[GGA-PBE] Ti2AlN (P63/mmc): volume = 13.2 Å³/atom
[r²SCAN] RhRb3O4 (I4/mmm): formation energy from the elements = -1.19 eV atom⁻¹
[r²SCAN] ScMo2B4 (Immm): shear elastic modulus = 225 GPa, E = 529 GPa
[r²SCAN] ilmenite-type sodium metabismuthate: shear elastic modulus = 32 GPa, E = 82 GPa
[HSE06 with spin-orbit coupling] hexagonal antiperovskite Ba3SbN (P63/mmc): HSE06 direct–fundamental gap difference including SOC = 0.00 eV, spin–orbit lowering of the HSE06 gap Eg = 0.14 eV
[r2SCAN+U+rVV10] FeSr2O4 (Cmce): calculated density = 5.35 g/cm^3, energy above the lowest-energy combination of other phases = -23 meV/atom
[HSE] SnCs2As2S6 (P-3m1): computed lowest direct bandgap = 1.21 eV
[GGA-PBE] V3HC2O2 (P-3m1): computed bandgap energy = 0.00 eV